At the r2SCAN+rVV10 shifted to the HSE06 gap level, K2PbZn2Se4 (space group C2/m) shows a refractive index at 589 nm (at 32° from c) of 2.66, a refractive index at 589 nm (along b) of 2.70 and a refractive index at 589 nm (at 11° from a) of 2.75.
According to r2SCAN shifted to the HSE06 gap, Mg(OH)F (space group P212121) has a refractive index at 589 nm (along a) of 1.49, a refractive index at 589 nm (along b) of 1.49 and a refractive index at 589 nm (along c) of 1.48.
According to r2SCAN shifted to the HSE06 gap, ordered ZnTe0.2Se0.8 (space group R3m) has a refractive index at 589 nm (across c) of 2.71 and a refractive index at 589 nm (along c) of 2.79.
According to r2SCAN+U shifted to the HSE06 gap, LaInMo2O8 (space group P-3m1) has a refractive index at 589 nm (across c) of 1.97 and a refractive index at 589 nm (along c) of 2.00.
According to r2SCAN shifted to the HSE06 gap with spin–orbit coupling, NaBi3O4At2 (space group Amm2) has a refractive index at 589 nm (along a) of 2.98, a refractive index at 589 nm (along b) of 3.00 and a refractive index at 589 nm (along c) of 2.87.
At the r2SCAN+U+rVV10 shifted to the HSE06 gap level, KVBrCl4 (space group C2/m) shows a refractive index at 589 nm (along b) of 1.91, a refractive index at 589 nm (at 23° from a) of 2.07 and a refractive index at 589 nm (at 48° from c) of 2.11.
According to r2SCAN+U+rVV10 shifted to the HSE06 gap, BeInVF6 (space group P1) has a refractive index at 589 nm (at 48° from b) of 1.62, a refractive index at 589 nm (at 36° from a) of 1.68 and a refractive index at 589 nm (at 42° from b) of 1.74.
According to r2SCAN shifted to the HSE06 gap, NaNb10O18 (space group P21/c) has a refractive index at 589 nm (nearly perpendicular to the ab plane) of 3.19, a refractive index at 589 nm (at 9° from a) of 3.60 and a refractive index at 589 nm (along b) of 3.33.
According to r2SCAN+rVV10 shifted to the HSE06 gap, HgAsP (space group P3m1) has a refractive index at 589 nm (across c) of 3.73 and a refractive index at 589 nm (along c) of 3.70.
At the r2SCAN+rVV10 shifted to the HSE06 gap level, C22H14Cl2O (space group Pc) shows a refractive index at 589 nm (at 14° from a) of 1.82, a refractive index at 589 nm (along b) of 2.14 and a refractive index at 589 nm (at 19° from c) of 2.14.
At the r2SCAN+rVV10 shifted to the HSE06 gap level, Rb4PrHo3Se8 (space group R-3m) shows a refractive index at 589 nm (across c) of 2.47 and a refractive index at 589 nm (along c) of 2.32.
According to r2SCAN+rVV10 shifted to the HSE06 gap, NpHIBr (space group R3m) has a refractive index at 589 nm (across c) of 2.25 and a refractive index at 589 nm (along c) of 2.19.